We ran HSE06 on a silicon dangling bond with C_2O back-bonds near the interface of a SiO2 layer on 3C-SiC(001) (0.7 Å into the 3C-SiC from interface 1, total charge 0, reaction: Si• + H2 → Si-H + H) (remark: one path at one site in one model; this method missed its lab check) and found that its energy of the initial state relative to the neutral dangling bond alone and H2 in the gas is 0.32 eV, its energy of the transition state relative to the neutral dangling bond alone and H2 in the gas is 1.02 eV, its energy of the final state relative to the neutral dangling bond alone and H2 in the gas is 0.96 eV and its reaction energy from separated reactants to separated products is 0.76 eV.
When the complex formed by a substitutional Ti impurity at the Hf site and interstitial H in monoclinic HfO2 (space group P2_1/c) (charge 0, C1 symmetry, local vibrational mode: the highest of 3, mainly a stretch of O-H) is calculated with r2SCAN, the share of the mode's kinetic energy (on the defect's H) is 0.94 and the share of the mode's kinetic energy (on an O 0.98 Å from the defect's H) is 0.06.